Simulation summary

ωB97M-V//ωB97X-D3(BJ) gives gaseous HfI(NMe2)2⁻ (anion of: bis(dimethylamido)iodohafnium) a spin multiplicity of the ground state of 1.
ωB97M-V//r²SCAN+rVV10 predicts that the reaction O-H* + SiMe3(NMe2) → O-SiMe3* + HNMe2 (first ligand exchange) on amorphous SiO2 with 4.1 OH per nm² (1.45 nm² cell) (remark: not checked against measurements; one patch of a glass that a learned potential made) has a ΔE$_{ads}$ before reaction (negative if bound) of -0.95 eV, an overall reaction energy, from separated reactants to separated products of -1.00 eV, an E(separated products, best site found) − E(separated reactants) of -1.06 eV, a reaction energy to the adsorbed product state, referenced to the separated reactants, before desorption of -1.54 eV and a desorption energy of the gaseous product of 0.54 eV.
r²SCAN+rVV10 gives the etch step (*Si)SiF3 → *SiF + SiF2(g) (SiF2 leaving) on Si(111) covered by 1 ML H (one per top Si atom) (1.15 nm² supercell) (remark: this method missed its lab check on barriers) an activation barrier of 2.25 eV, an activation energy of the reverse reaction, measured from the adsorbed products of 0.14 eV and an overall barrier including desorption (largest rise from any state to a later one) of 2.39 eV.
r2SCAN gives ZnO (P63mc) with In on 1.39% of the Zn sites (5.9×10²⁰ cm⁻³) (periodic array of neutral dopants, at the undoped r2SCAN lattice, no spin-orbit coupling) (remark: the same calculation in HSE06 missed its lab check) a calculated dopant-induced band-gap change ΔE$_g$ between host-derived band edges of -0.070 eV.
a collision-limit estimate on CCSD(T)//PBE0-D3(BJ) predicts that the gas-phase reaction GaHEt2 → GaEt2 + H (remark: not checked against measurements) has a log10 k$_∞$ (s⁻¹), upper bound, 200 °C of -21.1, a log10 k$_∞$ (s⁻¹), upper bound, 300 °C of -14.5 and a log10 k$_∞$ (s⁻¹), upper bound, 400 °C of -9.9.
r²SCAN ΔSCF on r²SCAN+rVV10 geometries gives a surface Si atom (bonded to 3 Co and Si, and to Mo of the adsorbate; 0.1 Å above the adsorbate-free surface's top heavy atom) beside intact adsorbed Mo(CO)6 on CoSi$_2$(111) (bare, Si-Co-Si termination) (adsorbed at a surface density of 0.91 × 10¹⁴ per cm²) (remark: its lab check passed, but had no case like this; at best metastable, as a reacted form is lower) a Si 2p3/2 core-electron binding energy (CEBE) from E$_F$ on a scale anchored to one measured line of 99.02 eV, a Si 2p3/2 core-level shift with respect to the substrate line of -0.37 eV, a ΔBE_initial(Si 2p3/2) vs. substrate peak of -0.13 eV and a Si 2p3/2 core-level shift from the substrate line (final-state part only) of -0.24 eV.
r²SCAN+rVV10//rev-vdW-DF2 predicts that Al(Me-amd)(C2H5)2 adsorbed on Al-terminated θ-CuAl2(001) (Me-amd: N,N'-dimethylacetamidinate) (remark: the same calculation in rev-vdW-DF2 missed its lab check on binding energies) has a harmonic ΔG$_{ads}$ at 200 °C, 10 Pa of -0.25 eV, a harmonic ΔG$_{ads}$ at 300 °C, 10 Pa of 0.12 eV and a harmonic ΔG$_{ads}$ at 400 °C, 10 Pa of 0.48 eV.
ωB97M-V//ωB97X-D3(BJ) gives the gas-phase dissociative ionization e⁻ + SiF3(NMe2) → SiF3 + NMe2⁺ + 2 e⁻ (remark: not checked against measurements; a ground state's spin is unsure; the ion is taken intact, though it has a lower isomer) a 0 K thermochemical threshold energy of 13.40 eV.
optB86b-vdW on r²SCAN geometries gives Si on Al's site in RuAl (space group Pm-3m) (remark: not checked against measurements) a solution energy of Si relative to bulk Si and bulk Al of -0.37 eV.
r²SCAN+rVV10 on rev-vdW-DF2 geometries gives one Ru atom on free-standing monolayer 1H-TaS2 with O in place of one S of the upper face (remark: not checked against measurements; a trap on the path costs more to leave; from below, a trap on the path costs more to leave; noisy, as this method makes the sheet falsely magnetic) a penetration barrier from above, relative to the landing site of 2.08 eV and a ΔE‡ for upward passage through the sheet, relative to the landing site on the lower face of 2.68 eV.
PBEsol gives wurtzite GaN alloyed with B at 16.7% of the cation sites (cell and ions relaxed to zero stress, single Ga$_{40}$B$_8$N$_{48}$ SQS cell) (remark: not checked against measurements) a static dielectric tensor component ε$_{11}$ = ε$_{22}$ at constant strain (3 ∥ c) of 10.34 and a static dielectric constant parallel to c at constant strain, ε$_∥$^S of 12.87.
HSE06 predicts that aluminum-site sodium (NaAl) in sapphire (alumina) (remark: a further charge may be stable) has a maximum stable charge state of 0.00 e and a lowest value of q among the stable charge states of -2 e.